Calculated properties

Compound	Symmetry	Method	Result
CaCrRh$_2$	#123	PBEsol	magnetic moment per atom 0.5 μ_B/atom
Ga$_3$P$_2$As	#71	rSCAN	density of electronic states g(E) within roughly 0.2 eV on either side of the Fermi level 0.496 states/eV per atom